In the lab, YScO3 (amorphous) shows a static permittivity of 17 (film). PBE0 predicts that YScO3 (yttrium scandate) in No. 73 has a low-frequency dielectric constant of 15.3.
r2SCAN+rVV10 predicts that Cs2TeS2 in No. 36 has a low-frequency dielectric constant of 8.1.
Experiment gives BaZrO3 (Pm-3m) a static permittivity of 43 (perovskite, 298 K). r²SCAN predicts that cubic barium zirconate has a low-frequency dielectric constant of 54.3.
r²SCAN gives CaHo2ZrN4 in No. 42 a low-frequency dielectric constant of 37.8.